First-principles data

According to DFT-r2SCAN, orthorhombic Au₃In₂Bi(010) surface (Cmcm) (film 7.7 angstroms in thickness) has a work function of 4.11 eV. At the DFT-HSE06 level, monoclinic Y₅Ir₂(001) surface (C2/c) (film 10.6 angstroms in thickness) shows a work function of 3.10 eV. According to mBEEF, an antimony-on-tellurium substitution (site 3 of 3) in triclinic ordered PtSe₁.₄Te₀.₆ (P1) (sublattice concentration 1/6) has a DOS near E_F (about ±0.4 eV) of 0.231 states/eV per atom. According to DFT (LDA), tetragonal Np₂Pt₂In(100) surface (P4/mbm) (film 3.8 angstroms in thickness) (remark: not the ground state) has a work function of 3.65 eV. According to PET-MAD-S 1.6 (machine-learned potential), tetragonal La₃AuGa₂(110) surface (P4/mmm) (film 10.6 angstroms in thickness) has a γ_surf of 0.81 J m-2. At the DFT-r2SCAN level, orthorhombic Ti₅MnPt₆ (Immm) shows a cell volume per atom of 15.3 Å3/atom. According to DFT-r2SCAN, trigonal CaMg₂P₂O₈(10-11) surface (P-3) (film 11.5 angstroms in thickness) has an IP of 6.91 eV. At the HSE12s level, orthorhombic cesium peroxide(110) surface (Cmce) (film 8.0 angstroms in thickness) shows an E_vac − E_CBM of 0.77 eV. At the DFT-r2SCAN level, tetragonal ThAsS(101) surface (P4/nmm) (film 14.3 angstroms in thickness) shows a mean distance to the closest neighbouring atom of 2.825 angstrom, a distance between the top and bottom atomic planes of the slab of 13.38 angstrom and a separation of the closest pair of atoms of 2.577 angstrom. At the DFT (LDA) level, the (0001) surface of hexagonal K3Bi (P63/mmc) (5.4 Å film) (remark: doubtful: it includes the strain energy of another functional's geometry) shows a γ_surf of 0.32 J m-2. At the DFT-HSE06 level, monoclinic Ba₂VPO₇ (Cm) shows a calculated largest spacing between adjacent energy levels near the Fermi level of 5.045 eV and a calculated HOMO-LUMO energy gap ΔE_HL of 5.045 eV. At the DFT-HSE06 level, InTaO4 (C2/m) shows a separation of the closest pair of atoms of 1.809 angstrom.